We ran r²SCAN+SOC on Ga2Pd2YZn (space group P-3m1) and found that its volume is 17.6 Å3/atom.